First-principles data

formula & space group & theory & remark & net magnetic moment μ [μ_B/atom] \\
\hline
monoclinic Ge$_5$Te$_6$ & C2/m, no. 12 & DFT-r2SCAN & - & 0.00 \\
monoclinic ordered Ga$_{0.75}$Al$_{0.25}$N & Cm, no. 8 & r2SCANh & - & 0.00 \\
orthorhombic MgHg$_2$Se$_3$ & Imm2, no. 44 & DFT-r2SCAN & - & 0.00 \\
tetragonal ordered MgSe$_{0.5}$S$_{0.5}$ & P$\bar{4}$m2, no. 115 & r2SCAN+rVV10 & - & 0.00 \\
orthorhombic La$_3$Ni$_3$Al & Cmcm, no. 63 & DFT-r2SCAN & - & 0.00 \\
Ba2YFeO5 & P21/c & r2SCAN+U & - & 0.00 \\
tetragonal IrZn$_{15}$Sn$_{16}$Sb$_{32}$ & P$\bar{4}$, no. 81 & HSEsol & - & 0.00 \\
Mn2Pd3CuIn2 & R3m & DFT-r2SCAN & - & 1.10 \\
ZrFe3 & P63/mmc & r2SCAN+rVV10 & - & 1.50 \\
rhombohedral AgBiS$_2$ & R$\bar{3}$m, no. 166 & optB86b-vdW & - & 0.00 \\
triclinic Y$_{24}$Cu$_7$CrO$_{48}$ & P$\bar{1}$, no. 2 & r2SCANh & the magnetic order is undecided & 0.04 \\
orthorhombic Tb$_2$In$_3$Pb$_3$ & Pmmm, no. 47 & r2SCAN+rVV10 & 4f moments left out & 0.00 \\
palmierite-type Ba$_3$Nb$_2$O$_8$ & - & HSEsol & - & 0.00 \\
tetragonal LiCuGa$_2$Te$_4$ & I$\bar{4}$, no. 82 & r2SCAN+rVV10 & - & 0.00 \\
Rb2CaCl4 & I4/mmm & r2SCAN+rVV10 & - & 0.00 \\
monoclinic NaVSi$_2$O$_6$ & C2/c, no. 15 & r2SCAN+U & - & 0.00 \\
tetragonal ordered Sn$_{0.0625}$Si$_{0.9375}$S$_2$ & I$\bar{4}$, no. 82 & B3LYP & - & 0.00 \\
orthorhombic Ba$_2$TaO$_5$ & Pnma, no. 62 & DFT-r2SCAN & the magnetic order is undecided & 0.12 \\
orthorhombic Ta$_7$S$_{12}$ & Pnnm, no. 58 & r2SCAN+rVV10 & the magnetic order is undecided & 0.00 \\
tetragonal HfCuGeAs & P4/nmm, no. 129 & DFT-r2SCAN & - & 0.00 \\
monoclinic Nb$_2$S & C2/m, no. 12 & r2SCAN+rVV10 & - & 0.00 \\
orthorhombic La$_3$Cu$_4$ & Cmcm, no. 63 & DFT-r2SCAN & - & 0.00 \\
monoclinic Nd$_2$O$_2$(O$_2$) & C2/m, no. 12 & DFT-r2SCAN & 4f moments left out & 0.00 \\
tetragonal CaAg$_6$Al$_2$ & P4/mmm, no. 123 & DFT-r2SCAN & - & 0.00 \\